First-principles data

compound; case; functional; remark; result
encounter complex in the gas-phase protolytic reaction of HfCl4 with HCOOH yielding Hf(HCOO)Cl3 and HCl; spin multiplicity 1; ωB97X-D3(BJ); -; "distance between the Hf and Cl atoms whose bond is broken in the reaction 2.41 Å; Hf–Cl Mayer BO (bond cleaved in the reaction) 0.89; distance between the H and O atoms whose bond is broken in the reaction 0.99 Å; H–O Mayer BO (bond cleaved in the reaction) 0.88; distance between the Hf and O atoms that become bonded in the reaction 2.27 Å; Mayer bond order (MBO) of the Hf–O bond created during the reaction 0.34"
the gas-phase abstraction HfCl4 + SiH3 → HfCl3 + SiH3Cl; -; ωB97X-D3(BJ); -; "Hf–Cl interatomic distance for the bond that reacts in the first reactant 2.31 Å; Mayer bond order of the first reactant's reacting hafnium–chlorine bond 1.17; Hirshfeld atomic charge on hafnium in reactant 1 0.66 e"
reactant complex (RC) for HfCl4 + SiH3OH → Hf(OSiH3)Cl3 + HCl in the gas phase; "singlet; second reactant: a molecular model of a lone silanol, in its smallest model; surface modeled: silica"; ωB97X-D3(BJ); -; "distance between the Hf and Cl atoms whose bond is broken in the reaction 2.37 Å; Hf–Cl Mayer BO (bond cleaved in the reaction) 1.01; distance between the H and O atoms whose bond is broken in the reaction 0.97 Å; H–O Mayer BO (bond cleaved in the reaction) 0.91; distance between the Hf and O atoms that become bonded in the reaction 2.30 Å; Mayer bond order (MBO) of the Hf–O bond created during the reaction 0.33"
gaseous HfCl(OH)3; name: chlorotrihydroxohafnium; ωB97X-D3(BJ); -; "interatomic distance d(Hf-Cl) 2.376 Å; hafnium–oxygen distance (centre to ligand) 1.919 Å; ∠Cl–Hf–O 109 degrees; O–Hf–O angle 110 degrees"
transition state of the gas-phase reaction HfCp2Cl2 + cyclo[NHSiH2NHSiH2] → Hf(NHSiH2NHSiH2Cl)Cp2Cl; "singlet path; second reactant: a molecular model of a silazane ring of two Si; surface modeled: silicon nitride"; ωB97X-D3(BJ); -; "length of the breaking Hf–Cl bond 2.72 Å; Mayer bond order for the Hf-Cl bond being cleaved 0.56; length of the breaking Si–N bond 1.91 Å; Mayer bond order for the Si-N bond being cleaved 0.74; length of the forming Hf–N bond 2.25 Å; Mayer bond index for the forming Hf-N bond 0.55"
gaseous HfClBr3⁺; doublet, cation of: tribromochlorohafnium; ωB97X-D3(BJ); -; "interatomic distance d(Hf-Cl) 2.268 Å; shortest distance from the central hafnium atom to a ligand bromine atom 2.409 Å; longest center-to-ligand Hf–Br distance 2.529 Å; θ_min(Br–Hf–Br) 71 degrees; widest Br–Hf–Br angle 116 degrees; ∠Br–Hf–Cl 116 degrees"
gaseous HfCl3(NHMe); name: trichloro(methylamido)hafnium; ωB97X-D3(BJ); -; "hafnium–chlorine distance (centre to ligand) 2.334 Å; interatomic distance d(Hf-N) 1.983 Å; θ_min(Cl–Hf–Cl) 109 degrees; widest Cl–Hf–Cl angle 113 degrees; ∠Cl–Hf–N 107 degrees"
reactant complex (RC) for HfCl4 + Si(OH)(OSiH3)3 → Hf(OH)Cl3 + SiCl(OSiH3)3 in the gas phase; "singlet; second reactant: a molecular model of a lone silanol; surface modeled: silica"; ωB97X-D3(BJ); -; "distance between the Hf and Cl atoms whose bond is broken in the reaction 2.43 Å; Hf–Cl Mayer BO (bond cleaved in the reaction) 0.94; distance between the Si and O atoms whose bond is broken in the reaction 1.67 Å; Si–O Mayer BO (bond cleaved in the reaction) 1.09; distance between the Hf and O atoms that become bonded in the reaction 2.35 Å; Mayer bond order (MBO) of the Hf–O bond created during the reaction 0.33"
intermediate in the gas-phase ligand metathesis HfCl4 + Al(C2H5)3 → Hf(C2H5)Cl3 + Al(C2H5)2Cl; singlet state, old and new bonds both present; ωB97X-D3(BJ); -; "distance between the Hf and Cl atoms whose bond is broken in the reaction 2.61 Å; Hf–Cl Mayer BO (bond cleaved in the reaction) 0.50; distance between the Al and C atoms whose bond is broken in the reaction 2.02 Å; Al–C Mayer BO (bond cleaved in the reaction) 0.72; distance between the Hf and C atoms that become bonded in the reaction 2.57 Å; Mayer bond order (MBO) of the Hf–C bond created during the reaction 0.41"
the transition state of the gas-phase reaction HfCl4 + Si(OCH3)(OSiH3)3 → Hf(CH3O)Cl3 + SiCl(OSiH3)3; "singlet path; second reactant: a molecular model of a methoxy group; surface modeled: silica"; ωB97X-D3(BJ); another of the model's groups binds in the highest saddle, which may lie too low; "length of the breaking Hf–Cl bond 2.65 Å; Mayer bond order for the Hf-Cl bond being cleaved 0.49; length of the breaking Si–O bond 1.76 Å; Mayer bond order for the Si-O bond being cleaved 0.81; length of the forming Hf–O bond 2.17 Å; Mayer bond index for the forming Hf-O bond 0.48"
encounter complex in the gas-phase protolytic reaction of HfCl4 with CH3OH yielding Hf(CH3O)Cl3 and HCl; spin multiplicity 1; ωB97X-D3(BJ); -; "distance between the Hf and Cl atoms whose bond is broken in the reaction 2.37 Å; Hf–Cl Mayer BO (bond cleaved in the reaction) 1.01; distance between the H and O atoms whose bond is broken in the reaction 0.97 Å; H–O Mayer BO (bond cleaved in the reaction) 0.94; distance between the Hf and O atoms that become bonded in the reaction 2.30 Å; Mayer bond order (MBO) of the Hf–O bond created during the reaction 0.33"
gaseous HfCl(NH3); name: amminechlorohafnium; ωB97X-D3(BJ); -; "interatomic distance d(Hf-Cl) 2.345 Å; interatomic distance d(Hf-N) 2.326 Å; ∠Cl–Hf–N 177 degrees"
gas-phase reaction HfCp2Cl2 + HOSiH2OSiH2OH → Hf(OSiH2OSiH2OH)Cp2Cl + HCl; "second reactant: a molecular model of a pair of neighbouring silanols; surface modeled: silica"; ωB97X-D3(BJ); -; "Hf–Cl interatomic distance for the bond that reacts in the first reactant 2.41 Å; Mayer bond order of the first reactant's reacting hafnium–chlorine bond 1.03; Hirshfeld atomic charge on hafnium in reactant 1 0.51 e; H–O bond length (reacting bond, second reactant) 0.97 Å; Mayer's bond order for the reacting hydrogen-oxygen bond in the second-listed reactant 0.93"
gaseous HfCl(OMe)2; name: chlorodimethoxohafnium; ωB97X-D3(BJ); -; "interatomic distance d(Hf-Cl) 2.375 Å; hafnium–oxygen distance (centre to ligand) 1.909 Å; ∠Cl–Hf–O 121 degrees; O–Hf–O angle 119 degrees"
the reactant complex of the gas-phase reaction HfCpCl3 + cyclo[NHSiH2NHSiH2] → Hf(NHSiH2NHSiH2Cl)CpCl2; "singlet; second reactant: a molecular model of a silazane ring of two Si; surface modeled: silicon nitride"; ωB97X-D3(BJ); -; "distance between the Hf and Cl atoms whose bond is broken in the reaction 2.43 Å; Hf–Cl Mayer BO (bond cleaved in the reaction) 0.93; distance between the Si and N atoms whose bond is broken in the reaction 1.79 Å; Si–N Mayer BO (bond cleaved in the reaction) 0.89; distance between the Hf and N atoms that become bonded in the reaction 2.33 Å; Mayer bond order (MBO) of the Hf–N bond created during the reaction 0.43"
gas-phase reaction HfCl4 + SiH3NHSiH3 → Hf(N(SiH3)2)Cl3 + HCl; "second reactant: a molecular model of an imide bridge; surface modeled: silicon nitride"; ωB97X-D3(BJ); -; "Hf–Cl interatomic distance for the bond that reacts in the first reactant 2.31 Å; Mayer bond order of the first reactant's reacting hafnium–chlorine bond 1.17; Hirshfeld atomic charge on hafnium in reactant 1 0.66 e; H–N bond length (reacting bond, second reactant) 1.01 Å; Mayer's bond order for the reacting hydrogen-nitrogen bond in the second-listed reactant 0.91"
bimolecular gas-phase insertion step SiF2 + HfCl4 → Hf(SiClF2)Cl3; -; ωB97X-D3(BJ); -; "Hf–Cl interatomic distance for the bond that reacts in the first reactant 2.31 Å; Mayer bond order of the first reactant's reacting hafnium–chlorine bond 1.17; Hirshfeld atomic charge on hafnium in reactant 1 0.66 e"
gas-phase reaction HfCl4 + SiH(OSiH3)3 → HfHCl3 + SiCl(OSiH3)3; "second reactant: a molecular model of a hydride; surface modeled: silica"; ωB97X-D3(BJ); -; "Hf–Cl interatomic distance for the bond that reacts in the first reactant 2.31 Å; Mayer bond order of the first reactant's reacting hafnium–chlorine bond 1.17; Hirshfeld atomic charge on hafnium in reactant 1 0.66 e; Si–H bond length (reacting bond, second reactant) 1.47 Å; Mayer's bond order for the reacting silicon-hydrogen bond in the second-listed reactant 0.97; second reactant's Hirshfeld charge on the reaction-site silicon atom 0.56 e"
gaseous HfCl2(NMe2)2⁻; doublet, anion of: dichlorobis(dimethylamido)hafnium; ωB97X-D3(BJ); -; "hafnium–chlorine distance (centre to ligand) 2.477 Å; hafnium–nitrogen distance (centre to ligand) 2.060 Å; Cl–Hf–Cl angle 138 degrees; ∠Cl–Hf–N 98 degrees; N–Hf–N angle 134 degrees"
gaseous HfCl4; -; PBE0-D3(BJ); -; "Hf-Cl bond length (central atom to ligand) 2.302 Å; q(Hf) of the central atom, IAO 1.23 e; atoms-in-molecules (AIM) charge of the central Hf atom 2.42 e"
gas-phase reaction HfCl4 + Si(NH2)(OSiH3)3 → Hf(NHSi(OSiH3)3)Cl3 + HCl; "second reactant: a molecular model of an amino group on oxide; surface modeled: silicon oxynitride"; ωB97X-D3(BJ); -; "Hf–Cl interatomic distance for the bond that reacts in the first reactant 2.31 Å; Mayer bond order of the first reactant's reacting hafnium–chlorine bond 1.17; Hirshfeld atomic charge on hafnium in reactant 1 0.66 e; H–N bond length (reacting bond, second reactant) 1.01 Å; Mayer's bond order for the reacting hydrogen-nitrogen bond in the second-listed reactant 0.93"
gas-phase reaction HfCpCl3 + SiH3NHSiH3 → Hf(N(SiH3)2)CpCl2 + HCl; "second reactant: a molecular model of an imide bridge; surface modeled: silicon nitride"; ωB97X-D3(BJ); -; "Hf–Cl interatomic distance for the bond that reacts in the first reactant 2.35 Å; Mayer bond order of the first reactant's reacting hafnium–chlorine bond 1.10; Hirshfeld atomic charge on hafnium in reactant 1 0.56 e; H–N bond length (reacting bond, second reactant) 1.01 Å; Mayer's bond order for the reacting hydrogen-nitrogen bond in the second-listed reactant 0.91"
pre-abstraction complex for HfCl4 + SiCl3 → HfCl3 + SiCl4 (gas phase); calculated as a doublet; ωB97X-D3(BJ); -; "distance between the Hf and Cl atoms whose bond is broken in the reaction 2.33 Å; Hf–Cl Mayer BO (bond cleaved in the reaction) 1.12; distance between the Si and Cl atoms that become bonded in the reaction 3.34 Å; Mayer bond order (MBO) of the Si–Cl bond created during the reaction 0.04"
gaseous HfCl2(OEt); name: dichloro(ethoxo)hafnium; ωB97X-D3(BJ); -; "hafnium–chlorine distance (centre to ligand) 2.353 Å; interatomic distance d(Hf-O) 1.886 Å; Cl–Hf–Cl angle 124 degrees; ∠Cl–Hf–O 118 degrees"
an intermediate of the gas-phase insertion HfCl4 + SiF2 → Hf(SiClF2)Cl3; singlet, with both the old and the new bonds; ωB97X-D3(BJ); -; "distance between the Hf and Cl atoms whose bond is broken in the reaction 2.63 Å; Hf–Cl Mayer BO (bond cleaved in the reaction) 0.45; distance between the Hf and Si atoms that become bonded in the reaction 3.01 Å; Mayer bond order (MBO) of the Hf–Si bond created during the reaction 0.04; distance between the Si and Cl atoms that become bonded in the reaction 2.28 Å; Mayer bond order (MBO) of the Si–Cl bond created during the reaction 0.79"
TS for the gas-phase reaction of HfCl4 with SiH(OSiH3)3 to give HfHCl3 and SiCl(OSiH3)3; "singlet path; second reactant: a molecular model of a hydride; surface modeled: silica"; ωB97X-D3(BJ); another of the model's groups binds in the highest saddle, which may lie too low; "length of the breaking Hf–Cl bond 2.62 Å; Mayer bond order for the Hf-Cl bond being cleaved 0.49; length of the breaking Si–H bond 1.59 Å; Mayer bond order for the Si-H bond being cleaved 0.56; length of the forming Hf–H bond 2.03 Å; Mayer bond index for the forming Hf-H bond 0.37"
reactant complex of the gas-phase reaction HfCpCl3 + Si(O)(OSiH3)2 → Hf(OSiCl(OSiH3)2)CpCl2; "singlet; second reactant: a molecular model of a silanone, which is an Si=O; surface modeled: silica"; ωB97X-D3(BJ); -; "distance between the Hf and Cl atoms whose bond is broken in the reaction 2.62 Å; Hf–Cl Mayer BO (bond cleaved in the reaction) 0.50; distance between the Hf and O atoms that become bonded in the reaction 4.50 Å; Mayer bond order (MBO) of the Hf–O bond created during the reaction 0.00; distance between the Si and Cl atoms that become bonded in the reaction 2.17 Å; Mayer bond order (MBO) of the Si–Cl bond created during the reaction 0.78"
reactant complex of the gas-phase reaction HfCpCl3 + Si(NH2)(OSiH3)3 → Hf(NH2)CpCl2 + SiCl(OSiH3)3; "singlet; second reactant: a molecular model of an amino group on oxide; surface modeled: silicon oxynitride"; ωB97X-D3(BJ); -; "distance between the Hf and Cl atoms whose bond is broken in the reaction 2.48 Å; Hf–Cl Mayer BO (bond cleaved in the reaction) 0.92; distance between the Si and N atoms whose bond is broken in the reaction 1.75 Å; Si–N Mayer BO (bond cleaved in the reaction) 1.06; distance between the Hf and N atoms that become bonded in the reaction 2.39 Å; Mayer bond order (MBO) of the Hf–N bond created during the reaction 0.51"
the transition state of the gas-phase reaction HfCpCl3 + Si(OH)(OSiH3)3 → Hf(OSi(OSiH3)3)CpCl2 + HCl; "singlet path; second reactant: a molecular model of a lone silanol; surface modeled: silica"; ωB97X-D3(BJ); -; "length of the breaking Hf–Cl bond 2.84 Å; Mayer bond order for the Hf-Cl bond being cleaved 0.43; length of the breaking H–O bond 1.43 Å; Mayer bond order for the H-O bond being cleaved 0.17; length of the forming Hf–O bond 2.05 Å; Mayer bond index for the forming Hf-O bond 0.72"
gaseous HfCl3(OCH2CF3); -; PBE0-D3(BJ); -; "Hf-Cl bond length (central atom to ligand) 2.320 Å; Hf-O bond length (central atom to ligand) 1.878 Å; q(Hf) of the central atom, IAO 1.33 e; atoms-in-molecules (AIM) charge of the central Hf atom 2.50 e"
vapor-phase ligand metathesis of HfF4 with Al(CH3)2Cl giving HfClF3 and Al(CH3)2F; -; ωB97X-D3(BJ); -; "d(Hf–Cl) of the new bond in the first product 2.34 Å; Mayer bond order of the new Hf-Cl bond in the first product 1.08; q_Hf (Hirshfeld, product 1) 0.96 e; new Al–F bond length in the second product 1.67 Å; Mayer bond order between the newly bonded Al and F atoms in the second product 1.06; q_Hirshfeld(Al) in product 2 0.65 e"
gaseous HfCl(OH)2⁻; singlet, anion of: chlorodihydroxohafnium; ωB97X-D3(BJ); -; "interatomic distance d(Hf-Cl) 2.431 Å; hafnium–oxygen distance (centre to ligand) 1.979 Å; ∠Cl–Hf–O 121 degrees; O–Hf–O angle 116 degrees"